Simulation summary

La4Cu3Sb8 (I-42m, No. 121)
functional: DFT-r2SCAN
ratio of the two largest principal plasma energies (smaller/larger): 1
planar-surface αs: 47 %
visible light transmittance of a film 10 nm thick: 33 %
LSPR quality factor −ε′/ε″ (λ = 633 nm): 0.00
power reflection coefficient at 633 nm: 41 %
absolute reflectance anisotropy between polarizations at 633 nm: 1 points

BaGaBi2 (C2/c, No. 15)
functional: DFT-r2SCAN
ratio of the two largest principal plasma energies (smaller/larger): 0.63
planar-surface αs: 49 %
visible light transmittance of a film 10 nm thick: 19 %
LSPR quality factor −ε′/ε″ (λ = 633 nm): 0.00
power reflection coefficient at 633 nm: 50 %
absolute reflectance anisotropy between polarizations at 633 nm: 8 points

Hf4CoGa (P4/nbm, No. 125)
functional: DFT-r2SCAN
ratio of the two largest principal plasma energies (smaller/larger): 0.66
planar-surface αs: 40 %
visible light transmittance of a film 200 nm thick: 0.00 %
LSPR quality factor −ε′/ε″ (λ = 555 nm): 0.07
power reflection coefficient at 555 nm: 52 %
absolute reflectance anisotropy between polarizations at 555 nm: 2 points

TiRu3O8 (Immm, No. 71)
functional: DFT-r2SCAN
ratio of the two largest principal plasma energies (smaller/larger): 0.70
planar-surface αs: 63 %
visible light transmittance of a film 10 nm thick: 54 %
LSPR quality factor −ε′/ε″ (λ = 633 nm): 0.00
power reflection coefficient at 633 nm: 27 %
absolute reflectance anisotropy between polarizations at 633 nm: 22 points

Ni6ZnSn (P-6m2, No. 187)
functional: DFT-r2SCAN
ratio of the two largest principal plasma energies (smaller/larger): 0.66
planar-surface αs: 34 %
visible light transmittance of a film 10 nm thick: 24 %
LSPR quality factor −ε′/ε″ (λ = 633 nm): 0.43
power reflection coefficient at 633 nm: 65 %
absolute reflectance anisotropy between polarizations at 633 nm: 5 points

Ca6Bi3O (Cmc21, No. 36)
functional: r2SCAN+rVV10
ratio of the two largest principal plasma energies (smaller/larger): 0.60
planar-surface αs: 71 %
visible light transmittance of a film 10 nm thick: 46 %
LSPR quality factor −ε′/ε″ (λ = 633 nm): 0.00
power reflection coefficient at 633 nm: 31 %
absolute reflectance anisotropy between polarizations at 633 nm: 5 points

La3AlO (Pm-3m, No. 221)
functional: DFT-r2SCAN
ratio of the two largest principal plasma energies (smaller/larger): 1
planar-surface αs: 40 %
visible light transmittance of a film 200 nm thick: 0.00 %
LSPR quality factor −ε′/ε″ (λ = 555 nm): 0.41
power reflection coefficient at 555 nm: 59 %
absolute reflectance anisotropy between polarizations at 555 nm: 0 points

TiTa2C3 (Immm, No. 71)
functional: DFT-r2SCAN
ratio of the two largest principal plasma energies (smaller/larger): 0.98
planar-surface αs: 42 %
visible light transmittance of a film 10 nm thick: 49 %
LSPR quality factor −ε′/ε″ (λ = 633 nm): 0.16
power reflection coefficient at 633 nm: 43 %
absolute reflectance anisotropy between polarizations at 633 nm: 0 points

Y2Ge3 (Immm, No. 71)
functional: DFT-r2SCAN
ratio of the two largest principal plasma energies (smaller/larger): 0.64
planar-surface αs: 44 %
visible light transmittance of a film 10 nm thick: 20.1 %
LSPR quality factor −ε′/ε″ (λ = 555 nm): 0.00
power reflection coefficient at 555 nm: 55 %
absolute reflectance anisotropy between polarizations at 555 nm: 21 points

Zr2S3 (C2/m, No. 12)
functional: DFT-r2SCAN
ratio of the two largest principal plasma energies (smaller/larger): 0.92
planar-surface αs: 53 %
visible light transmittance of a film 200 nm thick: 0.00 %
LSPR quality factor −ε′/ε″ (λ = 555 nm): 0.00
power reflection coefficient at 555 nm: 25 %
absolute reflectance anisotropy between polarizations at 555 nm: 8 points

NbSi (Cmcm, No. 63)
functional: DFT-r2SCAN
ratio of the two largest principal plasma energies (smaller/larger): 0.73
planar-surface αs: 43 %
visible light transmittance of a film 10 nm thick: 22.8 %
LSPR quality factor −ε′/ε″ (λ = 555 nm): 0.00
power reflection coefficient at 555 nm: 51 %
absolute reflectance anisotropy between polarizations at 555 nm: 7 points

Nb6RhAu (Pm-3)
functional: DFT-r2SCAN
ratio of the two largest principal plasma energies (smaller/larger): 1
planar-surface αs: 31 %
visible light transmittance of a film 10 nm thick: 12 %
LSPR quality factor −ε′/ε″ (λ = 633 nm): 0.22
power reflection coefficient at 633 nm: 65 %
absolute reflectance anisotropy between polarizations at 633 nm: 0 points